Calculated properties

| formula | theory | remark | log10 of an upper bound on the high-pressure-limit rate coefficient in cm³ molecule⁻¹ s⁻¹ at 100 °C | log10 of an upper bound on the high-pressure-limit rate coefficient in cm³ molecule⁻¹ s⁻¹ at 200 °C | log10 of an upper bound on the high-pressure-limit rate coefficient in cm³ molecule⁻¹ s⁻¹ at 300 °C | log10 of an upper bound on the high-pressure-limit rate coefficient in cm³ molecule⁻¹ s⁻¹ at 400 °C |
|---|---|---|---|---|---|---|
| GaF3 + HBr → GaBrF2 + HF (gas-phase protonolysis) | collision theory for hard spheres 5 Å across | not checked against measurements; no saddle was found, and the real rate may be far lower | -9.5 | -9.5 | -9.4 | -9.4 |